PBEsol gives B4N3As (P3m1) (+1.2% biaxial strain in the (0001) plane) (remark: doubtful) a strain energy of 0.697 meV per atom.

r²SCAN gives Li3MoO3F3 (R3) (+1% biaxial strain in the (0001) plane) a strain energy of 0.930 meV per atom and an average in-plane stress (tensile positive) of 1.443 GPa.